Ti2CdC [P63/mmc] by r²SCAN → interband part of Im ε(ω) at a photon energy of 0.5 eV 45, interband part of Im ε(ω) at a photon energy of 0.75 eV 29, interband part of Im ε(ω) at a photon energy of 1 eV 24, interband part of Im ε(ω) at a photon energy of 1.25 eV 12, interband part of Im ε(ω) at a photon energy of 1.5 eV 16, interband part of Im ε(ω) at a photon energy of 2 eV 13
Ba3Ir4Zn4 [I-43m, #217] by r²SCAN → interband part of Im ε(ω) at a photon energy of 0.5 eV 23, interband part of Im ε(ω) at a photon energy of 0.75 eV 23, interband part of Im ε(ω) at a photon energy of 1 eV 38, interband part of Im ε(ω) at a photon energy of 1.25 eV 54, interband part of Im ε(ω) at a photon energy of 1.5 eV 41, interband part of Im ε(ω) at a photon energy of 2 eV 18
BaNiIrSi2 [I-4m2, #119] by r²SCAN → interband part of Im ε(ω) at a photon energy of 0.5 eV 57, interband part of Im ε(ω) at a photon energy of 0.75 eV 31, interband part of Im ε(ω) at a photon energy of 1 eV 22, interband part of Im ε(ω) at a photon energy of 1.25 eV 20, interband part of Im ε(ω) at a photon energy of 1.5 eV 22, interband part of Im ε(ω) at a photon energy of 2 eV 12
Nb4Mo11B20 [Immm, #71] by r²SCAN → interband part of Im ε(ω) at a photon energy of 3 eV 11, interband part of Im ε(ω) at a photon energy of 5 eV 13
YbAuBi [P63mc] by r2SCAN+rVV10 → interband part of Im ε(ω) at a photon energy of 3 eV 24, interband part of Im ε(ω) at a photon energy of 5 eV 7.0
W2Mo [I4/mmm, #139] by r²SCAN → interband part of Im ε(ω) at a photon energy of 3 eV 25, interband part of Im ε(ω) at a photon energy of 5 eV 25
TiTa3Nb4 [P4/mmm, #123] by r²SCAN → interband part of Im ε(ω) at a photon energy of 0.5 eV 65, interband part of Im ε(ω) at a photon energy of 0.75 eV 30, interband part of Im ε(ω) at a photon energy of 1 eV 18, interband part of Im ε(ω) at a photon energy of 1.25 eV 15, interband part of Im ε(ω) at a photon energy of 1.5 eV 13, interband part of Im ε(ω) at a photon energy of 2 eV 11
LaMgPd4Sb2 [R-3m] by r²SCAN → interband part of Im ε(ω) at a photon energy of 0.5 eV 34, interband part of Im ε(ω) at a photon energy of 0.75 eV 34, interband part of Im ε(ω) at a photon energy of 1 eV 20, interband part of Im ε(ω) at a photon energy of 1.25 eV 28, interband part of Im ε(ω) at a photon energy of 1.5 eV 22, interband part of Im ε(ω) at a photon energy of 2 eV 11
LaTc2C2 [Fddd, #70] by r²SCAN → interband part of Im ε(ω) at a photon energy of 0.5 eV 48, interband part of Im ε(ω) at a photon energy of 0.75 eV 26, interband part of Im ε(ω) at a photon energy of 1 eV 29, interband part of Im ε(ω) at a photon energy of 1.25 eV 28, interband part of Im ε(ω) at a photon energy of 1.5 eV 24, interband part of Im ε(ω) at a photon energy of 2 eV 21
IrInSn2 [Cmcm] by r²SCAN → interband part of Im ε(ω) at a photon energy of 0.5 eV 20, interband part of Im ε(ω) at a photon energy of 0.75 eV 22, interband part of Im ε(ω) at a photon energy of 1 eV 29, interband part of Im ε(ω) at a photon energy of 1.25 eV 34, interband part of Im ε(ω) at a photon energy of 1.5 eV 29, interband part of Im ε(ω) at a photon energy of 2 eV 32
TiSnSb [Fddd, #70] by r²SCAN → interband part of Im ε(ω) at a photon energy of 0.5 eV 62, interband part of Im ε(ω) at a photon energy of 0.75 eV 46, interband part of Im ε(ω) at a photon energy of 1 eV 34, interband part of Im ε(ω) at a photon energy of 1.25 eV 29, interband part of Im ε(ω) at a photon energy of 1.5 eV 29, interband part of Im ε(ω) at a photon energy of 2 eV 25
CaYMgGa [F-43m, #216] by r²SCAN → interband part of Im ε(ω) at a photon energy of 3 eV 11, interband part of Im ε(ω) at a photon energy of 5 eV 4.5
ScMgZr2 [P4/mmm, #123] by r²SCAN → interband part of Im ε(ω) at a photon energy of 0.5 eV 70, interband part of Im ε(ω) at a photon energy of 0.75 eV 34, interband part of Im ε(ω) at a photon energy of 1 eV 26, interband part of Im ε(ω) at a photon energy of 1.25 eV 27, interband part of Im ε(ω) at a photon energy of 1.5 eV 29, interband part of Im ε(ω) at a photon energy of 2 eV 24
Ca2Au3Zn4In [P-4m2, #115] by r²SCAN → interband part of Im ε(ω) at a photon energy of 0.5 eV 71, interband part of Im ε(ω) at a photon energy of 0.75 eV 48, interband part of Im ε(ω) at a photon energy of 1 eV 35, interband part of Im ε(ω) at a photon energy of 1.25 eV 22, interband part of Im ε(ω) at a photon energy of 1.5 eV 26, interband part of Im ε(ω) at a photon energy of 2 eV 13
Ca2Pd4As3P [P-4m2, #115] by r²SCAN → interband part of Im ε(ω) at a photon energy of 3 eV 6.2, interband part of Im ε(ω) at a photon energy of 5 eV 6.0
HfNiRhAl [F-43m, #216] by r²SCAN → interband part of Im ε(ω) at a photon energy of 3 eV 15, interband part of Im ε(ω) at a photon energy of 5 eV 15